DFT results

compound  space group  case  theory  remark  result
MgZn5S6 (magnesium zinc sulfide)  Cm, monoclinic  -  r2SCAN  -  theoretical largest gap near E_F 2.889 eV; theoretical energy separation between the highest filled and lowest empty states 2.889 eV
Al2NP  P3m1, trigonal  Si substitutional on P, 1 out of 9  PBEsol  -  length of lattice vector a 3.429 angstrom; c-axis lattice parameter 5.869 angstrom; mean distance between the dopant and its 4 nearest neighbours 2.349 angstrom; ΔV/V (per-atom volumes) -0.015 %
TiSSe  P3m1  sheet, 5 layers  PBE+D3(BJ)  -  mean distance to the closest neighbouring atom 2.450 angstrom; thickness excluding van der Waals radii 26.05 angstrom; mean spacing of neighbouring layers 5.763 angstrom
Mg2SnSiN4  I-4, tetragonal  (100) facet, 4.7 Å thin film  PBE  -  ionization potential 4.24 eV
TaMoSSe3  P3m1, trigonal  P substitutional on Se (site 2 of 3), 16.7% P-doped  LDA  -  average DOS within approximately ±0.4 eV of the Fermi level 0.418 states/eV per atom
CSi3  R3m, rhombohedral  As substitutional on Si (next to 3 C), 1 out of 21  PBE+D3  doubtful  average DOS within approximately ±0.4 eV of the Fermi level 0.143 states/eV per atom
HfTi3O8  C222  In substituting for Ti (site 1 of 2), 1 in 9  PBE  -  total spin moment m_s of the cell 1 Bohr magnetons; largest single-site spin moment (m_max) 0.557 Bohr magnetons
SnGeSi4  Imm2, orthorhombic  -  SevenNet-l3i5 (machine-learned potential)  -  G_Hill 34.44 GPa; modulus of elasticity (Hill average) 87.92 GPa
Zr2CN  P4/mmm  neutral Zr vacancy (next to 4 C and 2 N), 32-atom cell  PBE  -  average DOS within approximately ±0.4 eV of the Fermi level 0.237 states/eV per atom
Ga2SeS  Pmn21, orthorhombic  -  GLLB-SC  -  theoretical E_g^dir 2.666 eV
Al3InN4  P-43m  neutral Al-on-In antisite, 32-atom cell, from the pure elements  PBE  -  E_f -3.27 eV
Li6F5Cl  P2/m, monoclinic  S substitutional on F (site 2 of 3), 1 out of 10  PBE  doubtful: the moment doesn't fit the electron count, so bands are partly filled on this k-mesh  total spin moment m_s of the cell 0.759 Bohr magnetons; largest single-site spin moment (m_max) 0.351 Bohr magnetons
ScInO3 (scandium indium oxide)  R-3, rhombohedral  (0001) facet, 9.7 Å thin film  SevenNet-l3i5+D3(BJ) (machine-learned potential)  -  surface energy γ 1.34 J m⁻²
CdGeHf2Cl12  R-3m, rhombohedral  -  r2SCAN  doubtful: it includes the strain energy of another functional's geometry  E_form -1.67 eV per atom
Ga2InP3 (gallium indium phosphide)  P3m1, trigonal  Si substitutional on Ga (site 1 of 2), 1 out of 8  PBEsol  doubtful  theoretical largest gap near E_F 0.591 eV
Nb3N5 (niobium nitride)  Cmcm, orthorhombic  -  PET-OMAD-S (machine-learned potential)  -  volume 12.7 Å3/atom